DFT results

Crystal, Space group, System, Method, Result
monoclinic La4PAsSb2, P2/m, under uniaxial strain of -1% in the [001] direction, r2SCAN meta-GGA, cell parameter a 7.777 Å; b lattice parameter 4.485 Å; c-axis lattice parameter 7.731 Å; ρ 5.904 g/cm³; average nearest-neighbour interatomic distance 3.124 Å; minimum first-shell distance around As 3.104 Å
orthorhombic SrPb3Se4, Cmmm, -, HSE06 hybrid DFT, cell parameter a 8.779 Å; b lattice parameter 12.40 Å; c-axis lattice parameter 4.384 Å; ρ 7.131 g/cm³; average nearest-neighbour interatomic distance 3.100 Å